Computed values

Ti6Ge2Si (space group P31m, no. 157) by OFR2 => density of states within about 0.4 eV of the Fermi level 0.684 states/eV per atom
Hf2GaC (space group R-3m), neutral Hf vacancy, 28-atom cell by r²SCAN+SOC => density of states within about 0.4 eV of the Fermi level 0.383 states/eV per atom
Fe6CoNi (space group R-3m, no. 166), neutral Ni_{Fe} (next to 3 Co, 4 Fe and 1 Ni), supercell of 32 atoms by DFT-PBEsol => density of states within about 0.4 eV of the Fermi level 0.978 states/eV per atom, spin polarisation near the Fermi level -30.52 %, net spin moment of the cell 68.28 μB, largest spin moment on one atom 2.648 μB
Sc2IrInO8 (space group Cmmm, no. 65), neutral In_{Sc}, supercell of 24 atoms by DFT-PBEsol => density of states within about 0.4 eV of the Fermi level 0.443 states/eV per atom